| Formula | Space group | System | experiment | Theory | Remark | Result |
|---|---|---|---|---|---|---|
| YGa4ScN6 | C2/m | - | - | HSE06 hybrid DFT | - | computed band gap 2.54 eV |
| Ba2RuIrGa6 | Fm-3m | Sn-for-Ga substitution, on 1 of 24 sublattice sites | - | r2SCAN meta-GGA | doubtful: this method may have relaxed the cell to another structure than the given one | ΔE_sub -0.24 eV |
| Fe2B (iron hemiboride) | I4/mcm | (100) facet, 10.0 Å thick layer | - | r2SCAN meta-GGA | - | net magnetization 1.59 μ_B/atom |
| Zr2Ti2VN5 | R-3m | Na-for-Zr substitution, on 1 of 8 sublattice sites | - | r2SCAN meta-GGA | doubtful: the cells may differ in a second way, such as a distortion that only some of them made, so their differences needn't come from the stated change | electronic DOS in a window of about ±0.4 eV centered on the Fermi energy 0.417 states/eV per atom |
| TaTi5WCo5 | Imm2 | - | - | EAM (force field) | - | aggregate shear-wave velocity VS 2.063 km/s; elastic-constant Debye temperature TD 282.1 K |
| CrRu2Sn | R-3m | - | - | optB88-vdW | doubtful: the average over energy may be far from the value at the Fermi level itself, and can even change the other way | electronic DOS in a window of about ±0.4 eV centered on the Fermi energy 0.471 states/eV per atom |
| HfMnIrRh | F-43m | neutral Mn-on-Rh antisite, 32-atom cell | - | r2SCAN meta-GGA | - | electronic DOS in a window of about ±0.4 eV centered on the Fermi energy 0.413 states/eV per atom; near-EF spin polarization 2.73 %; total spin magnetic moment of the cell 43.81 Bohr magnetons; highest spin moment of any atom 4.169 Bohr magnetons |
| Hf2Nb2CN3 | P2/m | - | - | DFT (PBEsol) | - | K0 294 GPa |
| SrSnS2 | Pmn2_1 | neutral Sn vacancy, vs. pure elements, 32 atoms/cell | - | N12 | - | E_f 0.69 eV |
| YB4 (yttrium tetraboride) | P4/mbm | Ag-for-Y substitution, on 1 of 8 sublattice sites | - | HSEsol | - | electronic DOS in a window of about ±0.4 eV centered on the Fermi energy 0.110 states/eV per atom |
| Nb7Ir6 | R-3m | - | - | HSE06 hybrid DFT | - | electronic DOS in a window of about ±0.4 eV centered on the Fermi energy 0.670 states/eV per atom |
| Sr2AgCu3P4 | P-4m2 | neutral Ag antisite on the P site (site 1 of 3), vs. pure elements, 30 atoms/cell | - | r2SCAN meta-GGA | - | E_f 0.34 eV |
| Cu7In6(10-11) surface | R-3m | 4.4 Å thick layer | - | HSEsol | doubtful: it includes the strain energy of another functional's geometry | E_surf 0.95 J/m² |
| MgSn2(001) surface | C2/m | 8.6 Å thick layer | - | DFT (PBEsol) | doubtful | work function Φ 4.22 eV |
| rhombohedral Bi | R-3m | Sb substituting for Bi, 1 in 32 | - | SevenNet-l3i5 (machine-learned potential) | - | ΔE_sub -0.01 eV |
| CoPt3 | Pm-3m | Sn substituting for Co, 1 in 8 | - | r²SCAN+rVV10 | - | ΔE_sub -0.64 eV |
| Hf6RhSn2 | P-62m | neutral Sn antisite on the Hf site (13-fold site), periodic cell with 27 atoms | - | r2SCAN meta-GGA | - | electronic DOS in a window of about ±0.4 eV centered on the Fermi energy 0.694 states/eV per atom |
| tavorite-type LiNiSO4F | - | neutral O interstitial, periodic cell with 32 atoms | - | HSE06 hybrid DFT | - | computed width of the largest electronic gap close to EF 4.737 eV; computed energy separation between the highest filled and lowest empty states 4.737 eV; total spin magnetic moment of the cell 0.000 Bohr magnetons; highest spin moment of any atom 1.789 Bohr magnetons |
| Ag7Cu2(10-11) surface | P-3m1 | 9.7 Å thick layer | - | HSE06 hybrid DFT | doubtful: it includes the strain energy of another functional's geometry | E_surf 0.94 J/m² |
| Mg3V2O8 (magnesium orthovanadate) | R-3m | - | Mg3V2O8 (Cmce): optical gap = 3.85 eV (fundamental absorption boundary, optical absorption) | MN12-SX | - | computed band gap 5.02 eV |
| Ti2Fe3As2 | R3m | - | - | DFT (PBEsol) | - | Voigt–Reuss–Hill shear modulus 108.5 GPa; Hill-averaged Young's modulus 277.6 GPa; elastic modulus C11 363.3 GPa; elastic modulus C12 135.4 GPa |
| FeF3 | I41/amd | - | FeF3 (pyrochlore, Fd-3m): ordered moment = 3.32 μB (for Fe, neutron diffraction) | HSE06 hybrid DFT | - | computed width of the largest electronic gap close to EF 4.742 eV; computed energy separation between the highest filled and lowest empty states 4.742 eV; highest spin moment of any atom 4.275 Bohr magnetons |
| Ag8In(100) surface | I4/mmm | 4.3 Å thick layer | - | HSEsol | doubtful | work function Φ 4.18 eV |
| SiS2 (silicon(IV) sulfide) | P4_2/nmc | - | - | rev-vdW-DF2 | - | reciprocal of the direction-averaged inverse hole effective mass 0.923 m_0; Voigt–Reuss–Hill shear modulus 21.10 GPa; Hill-averaged Young's modulus 52.99 GPa; elastic modulus C11 176.5 GPa; elastic modulus C12 -7.37 GPa; elastic modulus C13 11.04 GPa |
| Co2FeAl | Fm-3m | Pb substituting for Co, 1 in 16 | - | DFT (PBEsol) | - | unit-cell edge length a 5.710 angstrom; average bond length at the dopant site (8 nearest neighbors) 2.627 angstrom; per-atom volume change ΔV/V0 4.516 % |
| Mg2CdHgSe4 | I-42m | Sb-for-Mg substitution, Sb doping level: 25% | - | HSE06 hybrid DFT | doubtful: the cells may differ in a second way, such as a distortion that only some of them made, so their differences needn't come from the stated change | computed width of the largest electronic gap close to EF 0.745 eV |
| RhSn2(101) surface | I4/mcm | 10.6 Å thick layer | - | r2SCAN meta-GGA | - | E_surf 0.85 J/m² |
| rock-salt ThN | Fm-3m | (001) surface, 7.7 Å film | - | HSE06 hybrid DFT | - | electronic DOS in a window of about ±0.2 eV centered on the Fermi energy 0.286 states/eV per atom |
| BaPdAgZn | - | (11-20) film, about 9 Å thick, with gold in place of the outermost silver | - | HSE06 hybrid DFT | - | computed band gap 0.00 eV |
| VWAsP(010) surface | Pmn2_1 | 11.4 Å thick layer | - | DFT (PBEsol) | - | E_surf 2.22 J/m² |
| Hf3RhCo2 | Cmmm | (100) surface, 9.0 Å film | - | SG4 | - | E_surf 1.80 J/m² |
| Ti8C4NO3 | R-3m | neutral O vacancy, periodic cell with 32 atoms | - | PBEsol+DMFT | - | maximum dynamically screened moment of a d shell in the paramagnetic state 0.097 Bohr magnetons; maximum instantaneous local moment of a d shell 1.527 Bohr magnetons |